Calculated properties

With DFT-PBEsol, we obtain for a single Mo adatom on Ru(0001) with Mo in a quarter of its top layer (remark: the same calculation in r2SCAN+rVV10 missed its lab check on metal adatoms; the added element's arrangement is assumed) an adsorption energy from the free atom (negative if bound) of -6.262 eV.
With r2SCAN+rVV10, we obtain for tetrakis(dimethylamido)hafnium adsorbed on a full inhibitor layer of acetic acid (bound by AcOH + OH* → C2H3O2* + H2O; 5.7 per nm²), less one molecule per cell, on wurtzite CoO(0001) with 5.7 bridging OH per nm² (a model of native cobalt oxide) (1.40 nm² cell) a shortest distance from the molecule's H to an inhibitor's O of 2.53 Å, a height of the precursor's Hf above the undisturbed layer's top heavy atom of 2.6 Å and a net Bader charge of the adsorbed molecule of 0.01 e.
Calculations on the reaction Co(tmeda)Cl* → Co(tmeda)* + Cl* on Co/Si-terminated CoSi(100) (tmeda: tetramethylethylenediamine) with harmonic transition-state theory on RPBE//rev-vdW-DF2 yield a log10 of the forward rate constant in s⁻¹ (200 °C) of 10.1, a log10 of the forward rate constant in s⁻¹ (300 °C) of 10.6, a log10 of the forward rate constant in s⁻¹ (400 °C) of 11.0 and a log10 of the backward rate constant in s⁻¹ (300 °C, per site at unit coverages) of 12.0.
With r2SCAN+rVV10//rev-vdW-DF2, we obtain for the surface reaction CH3NC(CH3)NCH2O(ads) + O(ads) → CH3NC(CH3)NCHO(ads) + OH(ads) on Cu(111) (remark: the same calculation in rev-vdW-DF2 missed its lab check) an activation barrier from the separately adsorbed reactants of 0.97 eV.
With HISS, we obtain for Sb incorporated on the Si sublattice (Sb_Si) in α-quartz silicon dioxide (net spin 1 μB at charge 0 and 0 μB at charge -1, in a metastable form at charge 0) (remark: such values missed their lab check) a vertical emission energy if radiative (electron capture at charge 0) of 2.44 eV, a vertical photoionization energy (electron release from charge -1) of 5.63 eV, a vertical emission energy if radiative (hole capture at charge -1) of 3.34 eV and a vertical photoionization energy (hole release from charge 0) of 6.54 eV.
Calculations on polar orthorhombic (Pca21) ZrO2 with uncompensated vacancies on 1.56% of the O sites (stress-free, Zr32O63 cell, uniform polarization reversal through the tetragonal structure) with r2SCAN+rVV10 yield a volume per cation site (at the transition state) of 33.94 Å³ and a calculated band gap (at the transition state) of 1.60 eV.
Calculations on substitutional Cu (Cu_C) in carbon (Fd-3m, no. 227) (charge +1, spin 1, about C3v symmetry, nucleus: C with 4 C at 1.54 to 1.56 Å, 2.95 Å from the atom with the most spin, mean of 3 alike) with DD-PBE0 on HSE06 geometries yield an isotropic ¹³C hyperfine coupling a of 3.38 MHz, an axial ¹³C hyperfine coupling b (A∥ = a + 2b) of -0.49 MHz and a net spin on the atom (in its Voronoi cell) of 0.011 electrons.
Calculations on isolated copper atom on a free-standing hexagonal BN monolayer with a single nitrogen vacancy with RPBE on r2SCAN+rVV10 geometries (remark: the same calculation in r2SCAN+rVV10 missed its lab check) yield a binding energy (at its deepest site, against the free atom, positive if bound) of 2.27 eV, an energy relative to the free atom (at the transition state for passing through) of 0.37 eV, an energy relative to an adatom on the pristine sheet (at its deepest site) of -2.39 eV and an energy relative to an adatom on the pristine sheet (at the transition state for passing through) of 0.26 eV.
With rev-vdW-DF2//r2SCAN+rVV10, we obtain for the etch step (*Ge)2GeCl2 + HCl(g) → (*Ge)GeCl3 + *GeH (HCl breaking the Ge-Ge back bond; once the site has reacted with 1 HCl) on Ge(111) whose top-layer Ge atoms each carry one Cl (1.25 nm² cell) (remark: not checked against measurements; includes the strain of a crowded layer; other bonds change too; the product isn't quite the equation's) a reaction energy (from the separated reactants to the product) of -0.25 eV.
With hybrid DFT (HSE06), we obtain for Ni8Bi8SI (P4, no. 75) (r2SCAN structure) a product ρλ of resistivity and mean free path (constant mean free path, along a) of 73.8 ×10⁻¹⁶ Ω m², a product ρλ of resistivity and mean free path (constant mean free path, along c) of 12.9 ×10⁻¹⁶ Ω m² and a product ρλ of resistivity and mean free path (constant mean free path, from the conductivity's mean over directions) of 28.6 ×10⁻¹⁶ Ω m².
Calculations on the In vacancy (V_In) in cubic indium sesquioxide (on the In site with 6 O neighbours at a mean 2.19 Å, net spin 2 μB at charge +1 and 1 μB at charge 0) with DD-r2SCAN (remark: the same atoms are lower as another defect; the host also self-traps holes; from an extrapolated curve; such barriers missed their lab check, and real ones can be far lower) yield a classical capture barrier from the configuration-coordinate curves (hole capture at charge 0) of 0.05 eV.
Calculations on the Al–N complex (Al_Si–N_Si) in c-silicon (charge -1, spin 1/2, about Cs symmetry) with PBEsol on HSE06 geometries yield a net spin on all the Al atoms of 0.02 electrons, a net spin on all the N atoms of 0.07 electrons and a net spin on all the Si atoms of 0.91 electrons.